Computed values

Formula & Case & Method & Remark & Activation energy for permeation, from the gas phase to the top of the easiest path through the glass [eV] & Bottleneck energy of the easiest diffusion path through the glass, relative to the most stable site [eV] \\
\hline
amorphous Si-O-C network in which 9% of the atoms are C and none are H (model stoichiometry Si₄₂C₁₀O₆₄) & one CO molecule, in the ring of 9 Si and 9 O forming one cell's limiting constriction, whose centre lies 2.43 Å from the nearest atom of the undistorted network, shortest contact 2.55 Å for C···O & PBE0-D3(BJ) on r2SCAN+rVV10 geometries & not checked against measurements; the glass is a bond-switching model; for the intact gas, which may also react with the glass & 0.20 & 0.53 \\